compound	symmetry	system	method	remark	result	experimental value
YInOS2	P4/nmm	-	DFT-PBEsol	-	electron band mass 0.98 m_e	-
Hg3Al2Se6	No. 146	-	TASK	-	calculated E_g (direct) 1.691 eV	-
HfNb2Si2C5	No. 160	-	DFT-r2SCAN	-	cell parameter a 3.289 Å; lattice parameter c 41.67 Å; density ρ 6.134 g/cm³; mean nearest-neighbor separation 1.975 Å; distance from carbon to the closest atom in its first coordination shell 1.843 Å; first-shell C bond distance (max.) 2.224 Å	-
AsF4	No. 1	-	r²SCAN+D3(BJ)	-	m_h* (harmonic average over directions) 4.057 m_e	-
K2ZrTiO6	No. 8	+1.6% uniaxial strain along [100]	DFT-PBEsol	-	energy relative to the unstrained structure 1.032 meV per atom; stress along the uniaxial loading direction (positive for tension) 1.561 GPa	-
NbFe2Ni5	No. 139	-	PET-OMat-S (machine-learned potential)	-	isotropic shear modulus μ (Hill approximation) 75.56 GPa; Young's modulus E in the Hill approximation 198.0 GPa; single-crystal elastic constant C11 285.4 GPa; single-crystal elastic constant C12 84.22 GPa; single-crystal elastic constant C13 142.6 GPa; single-crystal elastic constant C33 256.9 GPa	-
BaCuTeF	No. 129	on the lattice of BaCuSeF	r²SCAN+D3(BJ)	-	electron band mass 0.33 m_e	-
C7H7FO4	No. 2	-	r²SCAN+D3(BJ)	-	formation energy from the elements -0.65 eV/atom	-
Bi2Se3	C2/m	at 2 GPa	HSE06+D3	-	cell parameter a 14.63 Å; lattice constant b 3.987 Å; lattice parameter c 9.193 Å; density ρ 8.124 g/cm³; mean nearest-neighbor separation 2.722 Å; distance from bismuth to the closest atom in its first coordination shell 2.713 Å	Bi2Se3 (R-3m) at ambient pressure: density 7.67 g/cm³
Y2W	No. 139	at 4 GPa	r²SCAN+SOC	-	volume 24.8 Å3/atom	-
Au2ZnSnS4	No. 112	-	DFT-r2SCAN	-	calculated band gap 0.00 eV	-
C4H5BrN2O	P-1	at 1 GPa	optB88-vdW	doubtful	electron band mass 3.39 m_e	-